With r²SCAN+D3(BJ), we obtain for B3 Ga1 N3 P1 (space group #44) (remark: doubtful: it relaxed to a cell whose proportions differ from the given one's by over 8%) a mean atomic volume of 15.6 Å³ per atom. With hybrid DFT (HSE06), we obtain for Ag1 As2 Ca1 (space group #129) (remark: doubtful: it relaxed to a cell whose proportions differ from the given one's by over 8%) a DOS near E_F (about ±0.2 eV) of 0.517 states/eV per atom. Calculations on alpha-PbO (uniaxial strain ∥ [110]: +2%) with rVV10 yield a strain energy E_s of 2.628 meV atom⁻¹ and a longitudinal stress in uniaxial tension (+) or compression (−) of 2.026 GPa. With DFT (r2SCAN), we obtain for Ag2 Bi1 Ga1 Ge1 O6 (space group #5) a mean Bi-site bond distance (CN = 6) of 2.345 Å. With DFT (r2SCAN), we obtain for Hf2TiNi4Ge4 (space group Immm) (+0.8% uniaxial strain along [010]) a longest Ge–neighbour distance in the first coordination sphere of 2.838 Å and a strain averaged over the two transverse directions of -0.212 %. With PET-OMat-S (machine-learned potential), we obtain for Ag2In2S3Te (space group C2) a Voigt–Reuss–Hill shear modulus of 15.09 GPa, a modulus of elasticity (Hill average) of 40.78 GPa, a Poisson's ratio ν_H in the Hill approximation of 0.352, a speed of sound (longitudinal, polycrystalline) of 3.607 km s⁻¹, a polycrystalline shear wave velocity of 1.725 km s⁻¹ and an elastic-constant Debye temperature T_D of 191.6 K. With PBEsol+DMFT, we obtain for Ba2 Fe1 O6 Pb1 (space group #225) (at a pressure of 12 GPa) (remark: not the ground state) a largest long-lived d-shell local moment in the paramagnetic state of 3.647 Bohr magnetons and a largest equal-time local magnetic moment of any d shell of 3.820 Bohr magnetons. Calculations on Co3 Fe8 Mn1 Ni4 (space group #99) with PET-OMat-S (machine-learned potential) yield an elastic modulus C44 of 105.6 GPa, a Poisson's ratio ν_H in the Hill approximation of 0.282, a speed of sound (longitudinal, polycrystalline) of 5.136 km s⁻¹, a polycrystalline shear wave velocity of 2.829 km s⁻¹ and an elastic-constant Debye temperature T_D of 420.0 K. Calculations on Mo2 O8 W1 (space group #12) with DFT (PBEsol) yield a formation energy of -2.01 eV atom⁻¹. With r²SCAN+D3(BJ), we obtain for gamma-glycine (C2H5NO2) (space group P31) (at 4 GPa) (remark: doubtful) a m_h* (harmonic average over directions) of 3.180 m₀. With PET-OMat-S (machine-learned potential), we obtain for C2 Ta1 W2 (space group #194) an elastic modulus C11 of 441.1 GPa, an elastic modulus C12 of 152.7 GPa, an elastic modulus C13 of 234.9 GPa, an elastic modulus C33 of 492.4 GPa and an elastic modulus C44 of -481.1 GPa. Calculations on MnPd2Ga (space group Fm-3m) with hybrid DFT (HSE06) yield a net magnetization of 1.14 Bohr magnetons per atom.